crystal & symmetry & system & method & remark & result \\
\hline
hydroxylated monoclinic HfO2(-111), with 2.3 terminal OH and 2.3 bridging OH per nm² & - & O atom (in C4H11O3Si; bonded to C and Si, and to Hf of the surface; one of 2 alike) of the adsorbed product of the step O-Si(OEt)3* + H2O → O-Si(OH)(OEt)2* + EtOH (earlier: Si(OEt)4 binds at O-H and loses OEt as EtOH), coverage 0.76 per nm² & r2SCAN ΔSCF on r2SCAN+rVV10 geometries & not checked against measurements; the product may have lower forms & O 1s core-electron binding energy shift (ΔCEBE) relative to O bonded to C and Si in the free TEOS molecule -0.31 eV; initial-state part of the O 1s shift (relative to O bonded to C and Si in gaseous Si(OEt)4) 1.12 eV; final-state (screening) part of the O 1s shift (relative to O bonded to C and Si in gaseous Si(OEt)4) -1.43 eV \\
reconstructed a-Al₂O₃ surface with OH, where Cl has displaced OH at 5.4 per square nanometre & - & recoil ejection of AlCl2 from the surface, individual trajectory after a 23.68 eV surface-normal kick toward the vacuum on AlCl₂ as a whole, linked to the slab by 2 Al–O bonds, its Al located 1.77 Å below the uppermost atom, 1.11 nm² cell at 0 K & r2SCAN molecular dynamics & a learned potential made the glass & net spin moment inside the atomic spheres of the AlCl₂ at 7.9 fs 0.00 Bohr magnetons; net spin moment inside the atomic spheres of the AlCl₂ at 15.9 fs 0.00 Bohr magnetons; net spin moment inside the atomic spheres of the AlCl₂ at 24.04 fs 0.00 Bohr magnetons; net spin moment inside the atomic spheres of the AlCl₂ at 32.35 fs 0.00 Bohr magnetons; net spin moment inside the atomic spheres of the AlCl₂ at 40.85 fs 0.00 Bohr magnetons; net spin moment inside the atomic spheres of the AlCl₂ at 51.08 fs 0.00 Bohr magnetons \\
VN & #187 & interstitial Li atom & RPBE on r2SCAN geometries & not checked against measurements & E_sol(Li) vs. bulk Li 3.34 eV \\
(101)-oriented alpha-cristobalite SiO₂ with 4.9 Q3 Si-OH surface sites per nm² & - & band of the antisymmetric C-H stretch of CH3 bonded to Si (6 modes per cell) at the reacting site before the step O-SiMe3* + MgCp2 → O-Mg(C5H5)* + Si(C5H5)Me3 (earlier: SiMe3(NMe2) binds at O-H and loses NMe2 as HNMe2), cell area 1.6 nm² & r2SCAN+rVV10 & not checked against measurements & IR band intensity per simulation cell (electric field along the surface normal) 16 km/mol \\
Ge(100)-(2×1), with one Br on each dimer atom & - & etch step (*Ge)2(*GeBr)GeBr + Br(g) → Ge-Br-Ge, with the radical bridging the two atoms whose bond has parted (Br• breaking the Ge-Ge dimer bond), 1.28 nm² cell & HSE06-D3(BJ)//r2SCAN+rVV10 & not checked against measurements; its electronic state is in doubt; without the halogen atom's spin-orbit coupling & E_ads before reaction (negative = bound) -0.32 eV \\
reaction Rh(EtCp)(chd)* + O* → Rh(cyclo[CH2CHCHCHCHCH])(EtCp)* + OH* on Rh(211) precovered with 7.9 O per nm² & - & 1.78 nm² cell, chd: 1,3-cyclohexadiene & rev-vdW-DF2 & the surface itself rearranges; the layer rearranges into a higher form than its reference, and a lower one may exist; the barrier may be too low, as DFT didn't follow the whole path & C-H separation at the saddle point for the dissociating bond 1.35 Å; length of the forming H-O bond in the transition state 1.40 Å; ν_imag of the transition state (magnitude, slab frozen) 1366 1/cm; net adsorbate charge at the transition state from Bader analysis 0.11 e; ΔE_ZPE‡ for the forward reaction -0.12 eV \\
the reaction Ni(EtCp)2* → Ni(cyclo[C(CHCH3)CHCHCHCH])(EtCp)* + H* on Ni/Si-terminated NiSi(111) precovered with 2.6 N(CH3)2 per nm² & - & 1.54 nm² cell & rev-vdW-DF2 & this method missed its lab check on clean surfaces' barriers; any barrier to entering the layer is left out & E_TS relative to the gas-phase reactant -0.52 eV \\
unsupported (001) nanosheet comprising 6 cationic layers of t-ZrO₂ (P42/nmc) & - & Miller indices refer to a 3.6 × 3.6 × 5.2 Å cell, 2×1 supercell, clean surfaces & one-shot HSE06 on r2SCAN+rVV10 orbitals and geometries & not checked against measurements; it may have no barrier to the lower form; only metastable & specific surface energy (mean of both faces) 1.27 J/m²; energy above the bulk monoclinic (P21/c) polymorph 437.7 meV per cation \\